Calculated properties

HfO2 (space group Pca21), W on Hf's site by HSE06 => d_min(W–O), q = +2 1.82 Å, magnitude of the W displacement from its lattice site for defect charge +2 0.03 Å, d_min(W–O), q = +1 1.93 Å, magnitude of the W displacement from its lattice site for defect charge +1 0.04 Å, d_min(W–O), q = 0 2.04 Å, magnitude of the W displacement from its lattice site for defect charge 0 0.05 Å